isolated slab with 6 metal-atom layers built from bulk ferroelectric Pca21 Hf0.5Zr0.5O2 in the (111) orientation, c-axis polar, Hf and Zr planes alternating, (1×2) cell, 2 OH⁻ adsorbed at the positive polar face and 2 H⁺ at the negative polar face, 2 Y substituted for Hf and 1 O vacancy in each 91 Å² cell, dopants in the first cation layer of the positive polar face by r2SCAN+rVV10 (remark: this method missed its lab check; includes a lasting rearrangement of the host) -> yttrium segregation energy with respect to the slab center (negative values favor segregation) -1.753 eV per Y
a free-standing (101) film of 6 cation layers cut from tetragonal (P42/nmc) ZrO2, indexed on a 3.6 × 3.6 × 5.2 Å cell, bare, doped with 1 Y for Zr and 1 interstitial H per 45 Å² cell, dopants in the outermost cation layer by one-shot HSE06 on r2SCAN+rVV10 orbitals and geometries (remark: the same calculation in r2SCAN+rVV10 missed its lab check; the doped film is only metastable with the dopants in the middle) -> yttrium segregation energy with respect to the slab center (negative values favor segregation) -1.961 eV per Y